Computed values

Task: estimate the DFT (LDA) result for NaHTe (P4/nmm).
Answer: lowest zone-centre optic mode frequency (negative when imaginary) -206.6 cm^-1, optical absorption threshold at 10 per micron 3.464 eV, reflectivity R(λ = 589 nm) 19.16 %, index of refraction at 589 nm 2.555, absorption index k at 589 nm 0.052 and index of refraction at 193 nm 1.075

Task: estimate the DFT-HSE06 result for Nb3WAl2C2 (P3m1).
Answer: lowest zone-centre optic mode frequency (negative when imaginary) 79.62 cm^-1

Q: What does DFT-PBEsol give for VMnIr2 (P4/mmm) (remark: doubtful)?
A: The lowest zone-centre optic mode frequency (negative when imaginary) is 112.7 cm^-1.

Q: What does SevenNet-l3i5+D3(BJ) (machine-learned potential) give for NaLaSn2O6 (P4/mmm)?
A: The lowest zone-centre optic mode frequency (negative when imaginary) is -48.70 cm^-1.